First-principles data

Crystal & Space group & Case & Functional & Remark & Result \\
\hline
cubic Pb$_3$SnS$_4$ & Pm$\bar{3}$m & - & MACE-MPA-0 (machine-learned potential) & - & volume 26.7 Å³/atom \\
cubic Co$_7$Sc$_4$Ge$_6$ & Im$\bar{3}$m & uniaxial strain ∥ [111]: +1.6% & PET-OMAD-S (machine-learned potential) & - & energy relative to the unstrained cell 2.614 meV/atom; uniaxial stress, positive in tension 3.820 GPa \\
rhombohedral TiMg$_2$SiO$_6$ & R$\bar{3}$ & R$\bar{3}$ configuration, 0% heteroatomic pairs & HSE & - & calculated band gap 5.29 eV \\
cubic Al$_6$Co$_7$Ti$_4$ & Im$\bar{3}$m & - & AM05 & - & net moment 0.11 μB/atom \\
orthorhombic MoWN$_2$ & Imm2 & under biaxial strain of +1.2% in the (001) plane & GGA-PBE & - & longest distance from W to its first shell of neighbours 2.223 Å; strain normal to the (001) plane -0.769 % \\
tetragonal Fe$_2$LaGeSi & P4/nmm & - & GGA-PBE & - & largest spin moment on one atom 2.150 μB \\
cubic TaAlMg$_2$O$_6$ & Fm$\bar{3}$m & - & GGA-PBEsol & - & volume 10.9 Å³/atom \\
cubic NiLi$_6$Cl$_8$ & Fm$\bar{3}$m & - & MACE-MPA-0 (machine-learned potential) & - & shear modulus (Hill average) 17.87 GPa; Young's modulus (Hill average) 45.28 GPa; elastic constant C11 51.96 GPa; elastic constant C12 22.61 GPa; elastic constant C44 20.39 GPa; Poisson's ratio (Hill average) 0.267 \\
monoclinic Li$_4$RbCsCl$_6$ & C2/m & under biaxial strain of +0.5% in the (001) plane & GLLB-SC & - & calculated smallest direct gap 9.193 eV \\
hexagonal In$_2$PI & P$\bar{6}$m2 & at a pressure of 2 GPa & rev-vdW-DF2 & - & change in volume -10.78 % \\
tetragonal IrNa$_4$O$_4$ & I4/m & - & GGA-PBE & without LO-TO splitting & top optical phonon 684 cm-1 \\
hexagonal Y$_4$As$_2$Se$_3$ & P$\bar{6}$m2 & - & PET-MAD-S 1.6+D3(BJ) (machine-learned potential) & - & volume 27.6 Å³/atom \\
SiGe5N8 & Pm & - & HSE06@PBE & - & calculated band gap 4.04 eV \\
monoclinic Nb$_2$HfMnO$_8$ & P2 & - & r²SCAN & - & largest spin moment on one atom 4.510 μB \\
rhombohedral Gd$_2$SeS & R$\bar{3}$m & - & SevenNet-l3i5 (machine-learned potential) & - & bulk modulus 74 GPa \\
monoclinic RuPt$_5$Ge$_2$Si & Pm & - & GGA-PBE & - & mean distance from the Ru site to its 4 nearest neighbours 2.446 Å \\
Co6AsP & C2 & - & GGA-PBEsol & - & lattice constant a 12.45 Å; lattice constant b 4.380 Å; lattice constant c 8.774 Å; density 8.777 g/cm³; mean distance to the nearest neighbour 2.230 Å; β of the conventional cell 133.4 ° \\
tetragonal GaIn$_3$As$_2$P$_2$ & P$\bar{4}$m2 & - & LAK & doubtful: it includes the strain energy of another functional's geometry & energy of formation -0.45 eV/atom \\
monoclinic Cu$_2$NiRu & Cm & under biaxial strain of +2% in the (100) plane & r²SCAN & - & density of states within about 0.2 eV of the Fermi level 0.784 states/eV per atom; mean Fermi velocity 2.508 10⁵ m/s; spin polarisation near the Fermi level -39.17 %; largest spin moment on one atom 0.665 μB \\
TiAlCu2 & P4mm & - & GGA-PBEsol & - & calculated band gap 0.00 eV \\
orthorhombic CSi$_7$ & Amm2 & at a pressure of 1.5 GPa & LAK & - & density of states within about 0.2 eV of the Fermi level 0.041 states/eV per atom \\
open-framework elemental silicon (Si24) & - & under biaxial strain of -3% in the (100) plane & GGA-PBEsol & - & energy relative to the unstrained cell 23.97 meV/atom; mean in-plane stress, positive in tension -6.006 GPa \\
Li2TaNbO6 & R-3 & +0.8% biaxial strain in the (0001) plane & GGA-PBE & - & mean electron mass 0.61 m_e \\
trigonal TiHfS$_4$ & P$\bar{3}$m1 & - & rev-vdW-DF2 & - & volume 20.4 Å³/atom \\